Computed values

Compound & Symmetry & Case & Method & Density of states within about 0.4 eV of the Fermi energy [states/eV per atom] & ΔE vs. the undeformed cell [meV atom⁻¹] & Uniaxial stress (+ tensile, − compressive) [GPa] \\
\hline
trigonal V$_{3}$Nb$_{2}$ZrN$_{6}$ & P3m1 & ε_[0001] = -1%, uniaxial & DFT (PBE) & 0.413 & 1.788 & -5.589 \\